First-principles data

| Compound | Symmetry | Case | Theory | Remark | Result |
|---|---|---|---|---|---|
| Al3InP4 | P-43m, cubic | substitutional Ge impurity at the Al site (Ge_Al), atomically ordered alloy, growth limit most favourable to defect formation, germanium and aluminum chemical potentials of 0 and -1.45 eV, respectively, measured from the elements | r2SCAN with HSE06 band edges | not checked against measurements | charge-state +1 formation energy (EF at the VB maximum) -1.06 eV; charge-state -1 formation energy (EF at the VB maximum) 3.39 eV; defect formation energy at mid-gap 0.14 eV |
| AlGa7As8 | F-43m, cubic | interstitial K (K_i), ordered alloy, at the chemical-potential limit that minimizes the defect formation energy, μ_K = -0.83 eV referenced to the element | r2SCAN with HSE06 band edges + a hydrogenic model with r2SCAN's band mass | a lower state may be missing; not checked against measurements | charge-state 0 formation energy (EF at the VB maximum) 3.98 eV |